First-principles data

Compound, Space group, Method, Result
tetragonal Fr₂CuO₂, #139, r²SCAN+rVV10, magnitude of the spin contribution to the copper magnetic moment in the presence of SOC 0.37 μB; magnitude of the spin contribution to the oxygen magnetic moment in the presence of SOC 0.28 μB; total spin magnetic moment with spin-orbit coupling 0.99 μB per formula unit
monoclinic Na₂EuIO₆, #14, r2SCAN meta-GGA, "2p-projected electron count per O site in the occupied bands 5.0; oxygen 2p band centre (filled states only, valence band top at zero) -2.36 eV"
hexagonal Y₃IrGa₃Si₂, #189, r2SCAN meta-GGA, "abs. cross section per particle volume (small sphere in water, 400–700 nm) 9.0 μm²/μm³; abs. cross section per particle volume (small sphere in water, 700–1350 nm) 2.8 μm²/μm³"
tetragonal NbNi₂Ir, #123, r2SCAN meta-GGA, "abs. cross section per particle volume (small sphere in water, 400–700 nm) 7.1 μm²/μm³; abs. cross section per particle volume (small sphere in water, 700–1350 nm) 1.9 μm²/μm³"
orthorhombic Rh₅SnB₂, #71, r2SCAN meta-GGA, "real part of the relative permittivity at 633 nm -2.6; optical dielectric constant (imaginary part, 633 nm) 21"
orthorhombic Ti₅Ta₅Si₆, #38, r2SCAN meta-GGA, reflectance (λ = 450 nm) 51 %; reflectance (λ = 550 nm) 54 %; reflectance (λ = 633 nm) 54 %; reflectance (λ = 650 nm) 53 %
Li2Ag2TiS4, I-42m, r2SCAN meta-GGA, nearest-neighbour Ti–S distance 2.29 Å; nearest-neighbour Li–S distance 2.49 Å; nearest-neighbour Ag–S distance 2.54 Å
triclinic RbTl₂TiBr₆, #2, r²SCAN+U+rVV10, electric field gradient Vzz at Rb 3.70 ×10²¹ V/m²; asymmetry parameter η of the Rb EFG tensor 0.08; Rb quadrupolar coupling constant CQ (absolute value) 11.9 MHz; maximum rubidium nuclear quadrupole resonance (NQR) frequency 5.97 MHz; electric field gradient Vzz at Tl 1.40 ×10²¹ V/m²; asymmetry parameter η of the Tl EFG tensor 0.94